ScVAl2 in Pmmm, no. 47, (110) surface plane, t_film = 6.9 Å / DFT (PBE) / density of states N(E) averaged over approximately EF ± 0.2 eV: 1.264 states/eV per atom
TaSiAs in P4/nmm, no. 129, (100) surface plane, t_film = 5.2 Å / DFT-LDA / density of states N(E) averaged over approximately EF ± 0.2 eV: 0.814 states/eV per atom
Mo3Al in Immm, (010) surface, 6.6 Å film / DFT-LDA / density of states N(E) averaged over approximately EF ± 0.2 eV: 0.928 states/eV per atom
TaNb2C3 in I4/mmm, no. 139 / SCAN / density of states N(E) averaged over approximately EF ± 0.2 eV: 0.292 states/eV per atom
CsCl-type TiRu / DFT-LDA / density of states N(E) averaged over approximately EF ± 0.2 eV: 0.272 states/eV per atom / average vF: 6.624 10⁵ m/s
Hf2S2SeTe in Pm / PBE+D3(BJ) (remark: doubtful) / density of states N(E) averaged over approximately EF ± 0.2 eV: 0.099 states/eV per atom
NbW2S6 in Cm, no. 8, 2D slab, 2 layers thick / DFT-LDA / density of states N(E) averaged over approximately EF ± 0.2 eV: 0.388 states/eV per atom
C16 Zr2Fe, (101) surface plane, t_film = 6.3 Å / r2SCAN meta-GGA / density of states N(E) averaged over approximately EF ± 0.2 eV: 1.169 states/eV per atom
PdTeSe in P3m1, no. 156, (11-20) surface plane, t_film = 9.7 Å / DFT (PBEsol) / density of states N(E) averaged over approximately EF ± 0.2 eV: 0.319 states/eV per atom
AgAuCuSn in P3m1, no. 156, (11-20) surface plane, t_film = 6.3 Å / PBE+D3 (remark: doubtful: the k-mesh, or the interpolation on it, may be too coarse) / density of states N(E) averaged over approximately EF ± 0.2 eV: 0.356 states/eV per atom
Pd2Pt4Ge3 in Amm2, (010) surface, 11.6 Å film / DFT-LDA / density of states N(E) averaged over approximately EF ± 0.2 eV: 0.316 states/eV per atom
TiPdSi2 in Pmc21, (010) surface, 9.5 Å film / r2SCAN meta-GGA / density of states N(E) averaged over approximately EF ± 0.2 eV: 0.454 states/eV per atom